Computed values

compound & symmetry & case & method & remark & strain normal to the (0001) plane [%] \\
\hline
Al2NP & R3m & +0.75% biaxial strain in the (0001) plane & DFT-PBE & - & -0.312 \\
C14 Laves phase NbFe$_{2}$ & - & -3% biaxial strain in the (0001) plane & DFT-PBEsol & doubtful & 2.387 \\
CdTiN$_{2}$ & R$\bar{3}$m & -0.8% biaxial strain in the (0001) plane & DFT-PBEsol & - & 0.590 \\
GaGe$_{2}$SbTe$_{5}$ & P3m1 & +1.5% biaxial strain in the (0001) plane & rVV10 & - & -1.719 \\
TaMoS$_{4}$ & P$\bar{6}$m2 & +3% biaxial strain in the (0001) plane & PBE+D3(BJ) & - & -0.677 \\
Na5Cl4Br & R-3m & -2.4% biaxial strain in the (0001) plane & DFT-PBEsol & - & 2.100 \\
ZrSnSe4 & P-3m1 & -1.2% biaxial strain in the (0001) plane & PBE+D3(BJ) & - & 0.739 \\
LaSb$_{5}$O$_{12}$ & R$\bar{3}$m & -1.2% biaxial strain in the (0001) plane & DFT-PBEsol & - & 0.849 \\